LiCuGa2Se2S2 (C2, monoclinic), +2.4% biaxial strain in the (010) plane by DFT-PBEsol => lowest optical phonon at the zone centre (negative if imaginary) 70.42 cm⁻¹
VCo (Pm-3m) by DFT-r2SCAN => formation energy -0.17 eV per atom
Ba2BiTaO6 (C2/m, monoclinic), +3% biaxial strain in the (100) plane by DFT-PBEsol (remark: without LO-TO splitting) => highest zone-center phonon frequency 732 cm⁻¹
Sn2Ge2S3Se (Cm), +1% biaxial strain in the (001) plane by DFT-PBEsol (remark: doubtful) => longest distance from Ge to its first shell of neighbours 3.171 Å
SrCaNI (P-3m1, trigonal) by TM => volume 24.6 Å³ per atom
Cs2KInBr3Cl (Pm, monoclinic) by revTPSS (remark: doubtful: it includes the strain energy of another functional's geometry) => formation energy -1.59 eV per atom
Sn6SiS2O6 (R3m, rhombohedral) by rVV10 => mean electron effective mass 0.50 electron masses
CdRuF6 (R-3, rhombohedral) by DFT-PBEsol => formation energy -1.87 eV per atom